Computed values

Task: estimate the r²SCAN result for a Zn atom (bonded to 4 O; to 5 O without the defect; 2.98 Å from the defect) at interstitial H (charge -1; as a hydroxyl; nearest metals Ga at 2.3 Å, Ga at 2.3 Å, Zn at 2.8 Å, Zn at 3.0 Å and In at 3.0 Å) in a-InGaZnO (In:Ga:Zn = 1:2:1) (remark: such values missed their lab check; a learned potential made the glass; metals trap two of the electrons, and in HSE06 such forms are almost never as stable as charge +1; includes a lasting rearrangement of the glass).
Answer: ⁶⁷Zn C_Q 16.5 MHz and asymmetry parameter of the nuclear quadrupole interaction 0.70

Q: What does HSE06 on r2SCAN geometries give for a-InGaZnO (In:Ga:Zn = 1:1:2) (defect-free) (remark: such values missed their lab check, which had only other elements; a learned potential made the glass)?
A: The mean absolute ¹¹⁵In quadrupolar coupling constant C_Q averaged over 8 quenched samples is 219 MHz, the mean absolute ¹¹⁵In quadrupolar coupling constant C_Q (minimum of 8 quenched samples) is 210 MHz, the upper end of the range of mean ¹¹⁵In C_Q magnitudes across 8 quenched samples is 237 MHz and the 1σ spread of the average magnitude of the ¹¹⁵In nuclear quadrupole coupling constant (C_Q) over 8 quenched structures is 10 MHz.